Computed values

r²SCAN+SOC gives electrons in the conduction band of tetragonal Ba4CaF10 (I4/m) an absolute Seebeck coefficient S(T = 300 K) at doping level N = 1e+18 cm⁻³ of -416 μV/K, an absolute Seebeck coefficient S(T = 300 K) at doping level N = 1e+19 cm⁻³ of -225 μV/K, an absolute Seebeck coefficient S(T = 300 K) at doping level N = 1e+20 cm⁻³ of -83 μV/K and an absolute Seebeck coefficient S(T = 300 K) at doping level N = 1e+21 cm⁻³ of -38 μV/K.

r²SCAN+SOC predicts that holes in the valence band of trigonal LiBF4 (lithium tetrafluoroborate) (P3121) (remark: The holes are so heavy that they may hop rather than move in bands, which the calculation assumes) has an absolute Seebeck coefficient S(T = 300 K) at doping level N = 1e+18 cm⁻³ of 880 μV/K, an absolute Seebeck coefficient S(T = 300 K) at doping level N = 1e+19 cm⁻³ of 682 μV/K, an absolute Seebeck coefficient S(T = 300 K) at doping level N = 1e+20 cm⁻³ of 484 μV/K and an absolute Seebeck coefficient S(T = 300 K) at doping level N = 1e+21 cm⁻³ of 286 μV/K.

r²SCAN+SOC predicts that holes in YAg(CO3)2 (C2/c) (remark: The holes are so heavy that they may hop rather than move in bands, which the calculation assumes) has an absolute Seebeck coefficient S(T = 300 K) at doping level N = 1e+18 cm⁻³ of 805 μV/K, an absolute Seebeck coefficient S(T = 300 K) at doping level N = 1e+19 cm⁻³ of 606 μV/K, an absolute Seebeck coefficient S(T = 300 K) at doping level N = 1e+20 cm⁻³ of 408 μV/K and an absolute Seebeck coefficient S(T = 300 K) at doping level N = 1e+21 cm⁻³ of 208 μV/K.

HSE06+SOC predicts that electrons in the conduction band of pyrite-type nickel diphosphide has an absolute Seebeck coefficient S(T = 300 K) at doping level N = 1e+18 cm⁻³ of 107 μV/K, an absolute Seebeck coefficient S(T = 300 K) at doping level N = 1e+19 cm⁻³ of 98 μV/K, an absolute Seebeck coefficient S(T = 300 K) at doping level N = 1e+20 cm⁻³ of -43 μV/K and an absolute Seebeck coefficient S(T = 300 K) at doping level N = 1e+21 cm⁻³ of -45 μV/K.

r²SCAN+SOC gives electrons in the conduction band of orthorhombic CdZnO2 (Pna21) (remark: The undoped crystal's own electrons and holes change the coefficient by 10 μV/K or more up to 10¹⁸ per cm³ at 600 K and up to 10¹⁸ at 900 K, and the second set's often at heavier doping and lower temperature too. Those values hang on the gap, and on giving electrons and holes the same relaxation time. r2SCAN usually makes a gap too narrow. HSE06 gives these bands a gap of 1.59 eV) an absolute Seebeck coefficient S(T = 300 K) at doping level N = 1e+18 cm⁻³ of -222 μV/K, an absolute Seebeck coefficient S(T = 300 K) at doping level N = 1e+19 cm⁻³ of -80 μV/K and an absolute Seebeck coefficient S(T = 300 K) at doping level N = 1e+20 cm⁻³ of -26 μV/K.

HSE06+SOC predicts that electrons in the conduction band of tetragonal Ta4Co5As5 (I-4) has an absolute Seebeck coefficient S(T = 300 K) at doping level N = 1e+18 cm⁻³ of -682 μV/K, an absolute Seebeck coefficient S(T = 300 K) at doping level N = 1e+19 cm⁻³ of -484 μV/K, an absolute Seebeck coefficient S(T = 300 K) at doping level N = 1e+20 cm⁻³ of -287 μV/K and an absolute Seebeck coefficient S(T = 300 K) at doping level N = 1e+21 cm⁻³ of -103 μV/K.

r²SCAN+SOC gives holes in the valence band of tetragonal Ti2Ni2InSb (I-42d) (remark: The undoped crystal's own electrons and holes change the coefficient by 10 μV/K or more up to 10¹⁹ per cm³ at 600 K and up to 10²⁰ at 900 K, and the second set's often at heavier doping and lower temperature too. Those values, of which some even have their sign reversed, hang on the gap, and on giving electrons and holes the same relaxation time. HSE06 gives these bands a gap of 0.60 eV) an absolute Seebeck coefficient S(T = 300 K) at doping level N = 1e+18 cm⁻³ of 692 μV/K, an absolute Seebeck coefficient S(T = 300 K) at doping level N = 1e+19 cm⁻³ of 494 μV/K, an absolute Seebeck coefficient S(T = 300 K) at doping level N = 1e+20 cm⁻³ of 297 μV/K and an absolute Seebeck coefficient S(T = 300 K) at doping level N = 1e+21 cm⁻³ of 116 μV/K.

HSE06+SOC gives electrons in the conduction band of tetragonal Sr4Bi2O (I4mm) an absolute Seebeck coefficient S(T = 300 K) at doping level N = 1e+18 cm⁻³ of -328 μV/K, an absolute Seebeck coefficient S(T = 300 K) at doping level N = 1e+19 cm⁻³ of -150 μV/K and an absolute Seebeck coefficient S(T = 300 K) at doping level N = 1e+20 cm⁻³ of -51 μV/K.

HSE06+SOC predicts that holes in the valence band of tetragonal AgBiMo4O14 (I4) (remark: The holes are so heavy that they may hop rather than move in bands, which the calculation assumes) has an absolute Seebeck coefficient S(T = 300 K) at doping level N = 1e+18 cm⁻³ of 755 μV/K, an absolute Seebeck coefficient S(T = 300 K) at doping level N = 1e+19 cm⁻³ of 556 μV/K, an absolute Seebeck coefficient S(T = 300 K) at doping level N = 1e+20 cm⁻³ of 357 μV/K and an absolute Seebeck coefficient S(T = 300 K) at doping level N = 1e+21 cm⁻³ of 146 μV/K.

r²SCAN+SOC predicts that holes in the valence band of monoclinic WO2(SeO3) (Cc) has an absolute Seebeck coefficient S(T = 300 K) at doping level N = 1e+18 cm⁻³ of 665 μV/K, an absolute Seebeck coefficient S(T = 300 K) at doping level N = 1e+19 cm⁻³ of 467 μV/K, an absolute Seebeck coefficient S(T = 300 K) at doping level N = 1e+20 cm⁻³ of 270 μV/K and an absolute Seebeck coefficient S(T = 300 K) at doping level N = 1e+21 cm⁻³ of 92 μV/K.

r²SCAN+SOC gives holes in the valence band of monoclinic Ti9SnO20 (C2/m) an absolute Seebeck coefficient S(T = 300 K) at doping level N = 1e+18 cm⁻³ of 581 μV/K, an absolute Seebeck coefficient S(T = 300 K) at doping level N = 1e+19 cm⁻³ of 383 μV/K, an absolute Seebeck coefficient S(T = 300 K) at doping level N = 1e+20 cm⁻³ of 193 μV/K and an absolute Seebeck coefficient S(T = 300 K) at doping level N = 1e+21 cm⁻³ of 54 μV/K.

HSE06+SOC predicts that electrons in the conduction band of β-selenium dioxide has an absolute Seebeck coefficient S(T = 300 K) at doping level N = 1e+18 cm⁻³ of -618 μV/K, an absolute Seebeck coefficient S(T = 300 K) at doping level N = 1e+19 cm⁻³ of -421 μV/K, an absolute Seebeck coefficient S(T = 300 K) at doping level N = 1e+20 cm⁻³ of -228 μV/K and an absolute Seebeck coefficient S(T = 300 K) at doping level N = 1e+21 cm⁻³ of -72 μV/K.

r²SCAN+SOC predicts that electrons in the conduction band of orthorhombic Th2O(PO4)2 (dithorium oxide phosphate) (Cmce) (remark: The electrons are so heavy that they may hop rather than move in bands, which the calculation assumes) has an absolute Seebeck coefficient S(T = 300 K) at doping level N = 1e+18 cm⁻³ of -692 μV/K, an absolute Seebeck coefficient S(T = 300 K) at doping level N = 1e+19 cm⁻³ of -496 μV/K, an absolute Seebeck coefficient S(T = 300 K) at doping level N = 1e+20 cm⁻³ of -309 μV/K and an absolute Seebeck coefficient S(T = 300 K) at doping level N = 1e+21 cm⁻³ of -154 μV/K.

HSE06+SOC predicts that electrons in Ba3In2P4 (C2/c) has an absolute Seebeck coefficient S(T = 300 K) at doping level N = 1e+18 cm⁻³ of -504 μV/K, an absolute Seebeck coefficient S(T = 300 K) at doping level N = 1e+19 cm⁻³ of -314 μV/K, an absolute Seebeck coefficient S(T = 300 K) at doping level N = 1e+20 cm⁻³ of -169 μV/K and an absolute Seebeck coefficient S(T = 300 K) at doping level N = 1e+21 cm⁻³ of -68 μV/K.

HSE06+SOC predicts that holes in the valence band of trigonal GaGeO3 (P-31m) has an absolute Seebeck coefficient S(T = 300 K) at doping level N = 1e+18 cm⁻³ of 570 μV/K, an absolute Seebeck coefficient S(T = 300 K) at doping level N = 1e+19 cm⁻³ of 374 μV/K, an absolute Seebeck coefficient S(T = 300 K) at doping level N = 1e+20 cm⁻³ of 192 μV/K and an absolute Seebeck coefficient S(T = 300 K) at doping level N = 1e+21 cm⁻³ of 82 μV/K.

HSE06+SOC gives electrons in SnO2 (Pbcn) an absolute Seebeck coefficient S(T = 300 K) at doping level N = 1e+18 cm⁻³ of -304 μV/K, an absolute Seebeck coefficient S(T = 300 K) at doping level N = 1e+19 cm⁻³ of -128 μV/K and an absolute Seebeck coefficient S(T = 300 K) at doping level N = 1e+20 cm⁻³ of -35 μV/K.

HSE06+SOC gives holes in NaAlP2O7 (P21/c) an absolute Seebeck coefficient S(T = 300 K) at doping level N = 1e+18 cm⁻³ of 680 μV/K, an absolute Seebeck coefficient S(T = 300 K) at doping level N = 1e+19 cm⁻³ of 482 μV/K, an absolute Seebeck coefficient S(T = 300 K) at doping level N = 1e+20 cm⁻³ of 284 μV/K and an absolute Seebeck coefficient S(T = 300 K) at doping level N = 1e+21 cm⁻³ of 95 μV/K.

r²SCAN+SOC gives holes in the valence band of orthorhombic Ba2SrTi3O9 (Cmm2) an absolute Seebeck coefficient S(T = 300 K) at doping level N = 1e+18 cm⁻³ of 637 μV/K, an absolute Seebeck coefficient S(T = 300 K) at doping level N = 1e+19 cm⁻³ of 439 μV/K, an absolute Seebeck coefficient S(T = 300 K) at doping level N = 1e+20 cm⁻³ of 247 μV/K and an absolute Seebeck coefficient S(T = 300 K) at doping level N = 1e+21 cm⁻³ of 77 μV/K.

r²SCAN+SOC predicts that holes in the valence band of rhombohedral Zn2In2S5 (R3m) (remark: The undoped crystal's own electrons and holes change the coefficient by 10 μV/K or more up to 10¹⁹ per cm³ at 600 K and up to 10¹⁹ at 900 K, and the second set's often at heavier doping and lower temperature too. Those values, of which some even have their sign reversed, hang on the gap, and on giving electrons and holes the same relaxation time. r2SCAN usually makes a gap too narrow. HSE06 gives these bands a gap of 0.85 eV) has an absolute Seebeck coefficient S(T = 300 K) at doping level N = 1e+18 cm⁻³ of 544 μV/K, an absolute Seebeck coefficient S(T = 300 K) at doping level N = 1e+19 cm⁻³ of 348 μV/K, an absolute Seebeck coefficient S(T = 300 K) at doping level N = 1e+20 cm⁻³ of 159 μV/K and an absolute Seebeck coefficient S(T = 300 K) at doping level N = 1e+21 cm⁻³ of 20 μV/K.

r²SCAN+SOC gives holes in the valence band of rhombohedral KErO2 (R-3m) an absolute Seebeck coefficient S(T = 300 K) at doping level N = 1e+18 cm⁻³ of 632 μV/K, an absolute Seebeck coefficient S(T = 300 K) at doping level N = 1e+19 cm⁻³ of 437 μV/K, an absolute Seebeck coefficient S(T = 300 K) at doping level N = 1e+20 cm⁻³ of 262 μV/K and an absolute Seebeck coefficient S(T = 300 K) at doping level N = 1e+21 cm⁻³ of 156 μV/K.

HSE06+SOC predicts that electrons in Sr2NCl (R-3m) has an absolute Seebeck coefficient S(T = 300 K) at doping level N = 1e+18 cm⁻³ of -524 μV/K, an absolute Seebeck coefficient S(T = 300 K) at doping level N = 1e+19 cm⁻³ of -328 μV/K, an absolute Seebeck coefficient S(T = 300 K) at doping level N = 1e+20 cm⁻³ of -148 μV/K and an absolute Seebeck coefficient S(T = 300 K) at doping level N = 1e+21 cm⁻³ of -42 μV/K.

HSE06+SOC predicts that holes in the valence band of orthorhombic BaHgS2 (Pmc21) has an absolute Seebeck coefficient S(T = 300 K) at doping level N = 1e+18 cm⁻³ of 548 μV/K, an absolute Seebeck coefficient S(T = 300 K) at doping level N = 1e+19 cm⁻³ of 352 μV/K, an absolute Seebeck coefficient S(T = 300 K) at doping level N = 1e+20 cm⁻³ of 174 μV/K and an absolute Seebeck coefficient S(T = 300 K) at doping level N = 1e+21 cm⁻³ of 65 μV/K.

HSE06+SOC predicts that electrons in the conduction band of monoclinic Ba2SrIn2As4 (C2/m) has an absolute Seebeck coefficient S(T = 300 K) at doping level N = 1e+18 cm⁻³ of -420 μV/K, an absolute Seebeck coefficient S(T = 300 K) at doping level N = 1e+19 cm⁻³ of -238 μV/K, an absolute Seebeck coefficient S(T = 300 K) at doping level N = 1e+20 cm⁻³ of -106 μV/K and an absolute Seebeck coefficient S(T = 300 K) at doping level N = 1e+21 cm⁻³ of -13 μV/K.

r²SCAN+SOC gives electrons in the conduction band of monoclinic Zn3Ta2O8 (C2/c) an absolute Seebeck coefficient S(T = 300 K) at doping level N = 1e+18 cm⁻³ of -485 μV/K, an absolute Seebeck coefficient S(T = 300 K) at doping level N = 1e+19 cm⁻³ of -291 μV/K, an absolute Seebeck coefficient S(T = 300 K) at doping level N = 1e+20 cm⁻³ of -127 μV/K and an absolute Seebeck coefficient S(T = 300 K) at doping level N = 1e+21 cm⁻³ of -67 μV/K.

HSE06+SOC predicts that holes in the valence band of rhombohedral Be2(BO3)F (R-3c) has an absolute Seebeck coefficient S(T = 300 K) at doping level N = 1e+18 cm⁻³ of 657 μV/K, an absolute Seebeck coefficient S(T = 300 K) at doping level N = 1e+19 cm⁻³ of 459 μV/K, an absolute Seebeck coefficient S(T = 300 K) at doping level N = 1e+20 cm⁻³ of 266 μV/K and an absolute Seebeck coefficient S(T = 300 K) at doping level N = 1e+21 cm⁻³ of 104 μV/K.

r²SCAN+SOC predicts that holes in the valence band of tetragonal Sr2GaTaO6 (strontium gallium tantalate) (I4/m) has an absolute Seebeck coefficient S(T = 300 K) at doping level N = 1e+18 cm⁻³ of 724 μV/K, an absolute Seebeck coefficient S(T = 300 K) at doping level N = 1e+19 cm⁻³ of 525 μV/K, an absolute Seebeck coefficient S(T = 300 K) at doping level N = 1e+20 cm⁻³ of 328 μV/K and an absolute Seebeck coefficient S(T = 300 K) at doping level N = 1e+21 cm⁻³ of 142 μV/K.

HSE06+SOC predicts that holes in the valence band of trigonal La6Ge3S14 (P3) has an absolute Seebeck coefficient S(T = 300 K) at doping level N = 1e+18 cm⁻³ of 611 μV/K, an absolute Seebeck coefficient S(T = 300 K) at doping level N = 1e+19 cm⁻³ of 413 μV/K, an absolute Seebeck coefficient S(T = 300 K) at doping level N = 1e+20 cm⁻³ of 214 μV/K and an absolute Seebeck coefficient S(T = 300 K) at doping level N = 1e+21 cm⁻³ of 19 μV/K.

HSE06+SOC gives electrons in the conduction band of cubic ZrRh3B (Pm-3m) an absolute Seebeck coefficient S(T = 300 K) at doping level N = 1e+18 cm⁻³ of -11 μV/K, an absolute Seebeck coefficient S(T = 300 K) at doping level N = 1e+19 cm⁻³ of -12 μV/K, an absolute Seebeck coefficient S(T = 300 K) at doping level N = 1e+20 cm⁻³ of -15 μV/K and an absolute Seebeck coefficient S(T = 300 K) at doping level N = 1e+21 cm⁻³ of -17 μV/K.

HSE06+SOC predicts that holes in the valence band of rhombohedral CdZr4(PO4)6 (R-3) has an absolute Seebeck coefficient S(T = 300 K) at doping level N = 1e+18 cm⁻³ of 624 μV/K, an absolute Seebeck coefficient S(T = 300 K) at doping level N = 1e+19 cm⁻³ of 426 μV/K, an absolute Seebeck coefficient S(T = 300 K) at doping level N = 1e+20 cm⁻³ of 229 μV/K and an absolute Seebeck coefficient S(T = 300 K) at doping level N = 1e+21 cm⁻³ of 51 μV/K.

r²SCAN+SOC predicts that electrons in the conduction band of monoclinic indium monoselenide has an absolute Seebeck coefficient S(T = 300 K) at doping level N = 1e+18 cm⁻³ of -421 μV/K, an absolute Seebeck coefficient S(T = 300 K) at doping level N = 1e+19 cm⁻³ of -232 μV/K, an absolute Seebeck coefficient S(T = 300 K) at doping level N = 1e+20 cm⁻³ of -91 μV/K and an absolute Seebeck coefficient S(T = 300 K) at doping level N = 1e+21 cm⁻³ of -50 μV/K.

r²SCAN+SOC gives holes in CdIn4As4S (R3m) (remark: The undoped crystal's own electrons and holes change the coefficient by 10 μV/K or more up to 10¹⁸ per cm³ at 300 K, up to 10¹⁹ at 600 K and up to 10²⁰ at 900 K, and the second set's often at heavier doping and lower temperature too. Those values, of which some even have their sign reversed, hang on the gap, and on giving electrons and holes the same relaxation time. r2SCAN usually makes a gap too narrow. HSE06 gives these bands a gap of 0.39 eV) an absolute Seebeck coefficient S(T = 300 K) at doping level N = 1e+18 cm⁻³ of 228 μV/K, an absolute Seebeck coefficient S(T = 300 K) at doping level N = 1e+19 cm⁻³ of 159 μV/K, an absolute Seebeck coefficient S(T = 300 K) at doping level N = 1e+20 cm⁻³ of 65 μV/K and an absolute Seebeck coefficient S(T = 300 K) at doping level N = 1e+21 cm⁻³ of 27 μV/K.

HSE06+SOC gives holes in the valence band of monoclinic Ca3Al2As4 (C2/c) an absolute Seebeck coefficient S(T = 300 K) at doping level N = 1e+18 cm⁻³ of 364 μV/K, an absolute Seebeck coefficient S(T = 300 K) at doping level N = 1e+19 cm⁻³ of 179 μV/K and an absolute Seebeck coefficient S(T = 300 K) at doping level N = 1e+20 cm⁻³ of 57 μV/K.